DFT results

formula & space group & functional & remark & bulk/shear modulus ratio & longitudinal sound velocity [km s⁻¹] & v$_t$ [km s⁻¹] & v$_m$ [km s⁻¹] & T$_D$ [K] & minimal lattice thermal conductivity (k$_{min}$) [W/mK] \\
\hline
SrPd$_2$P$_4$ & Fddd & r²SCAN & metallic, and in good metals electrons carry most of the heat & 2.55 & 5.41 & 2.74 & 3.08 & 344 & 0.85 \\
HfZr$_2$Ru$_3$ & P$\bar{3}$m1 & r²SCAN & metallic, and in good metals electrons carry most of the heat & 2.08 & 5.50 & 2.98 & 3.33 & 384 & 0.96 \\
Ca$_2$CuGa$_3$Al$_4$ & P$\bar{4}$m2 & r²SCAN & metallic, and in good metals electrons carry most of the heat & 1.82 & 5.49 & 3.09 & 3.44 & 382 & 0.90 \\
SrGa$_2$Se$_2$S$_2$ & Cccm & r2SCAN+rVV10 & - & 1.61 & 4.10 & 2.39 & 2.65 & 270 & 0.58 \\
BiInO3 & Pna21 & r²SCAN & - & 2.18 & 4.41 & 2.35 & 2.63 & 323 & 0.87 \\
KAuS$_5$ & Ibam & r²SCAN & - & 2.23 & 2.60 & 1.38 & 1.54 & 156 & 0.34 \\
C$_8$H$_{12}$Cl$_2$CuN$_6$ & P2$_1$/c & r2SCAN+rVV10 & - & 2.15 & 3.82 & 2.05 & 2.29 & 310 & 0.92 \\
CeFe4As12 & Im-3 & r²SCAN & metallic, and in good metals electrons carry most of the heat & 1.22 & 5.97 & 3.73 & 4.11 & 480 & 1.1 \\
Sc5CoCu4 & P4/mmm & r²SCAN & metallic, and in good metals electrons carry most of the heat & 2.08 & 5.43 & 2.94 & 3.28 & 382 & 0.96 \\
In$_2$CrF$_6$ & P$\bar{1}$ & r2SCAN+U & - & 1.82 & 3.48 & 1.96 & 2.18 & 262 & 0.67 \\
C13H12AgN3S2 & P-1, #2 & r2SCAN+rVV10 & - & 2.92 & 3.20 & 1.55 & 1.75 & 236 & 0.73 \\
Ti$_5$Ir & Cmmm & r²SCAN & metallic, and in good metals electrons carry most of the heat & 2.64 & 5.29 & 2.66 & 2.98 & 350 & 0.92 \\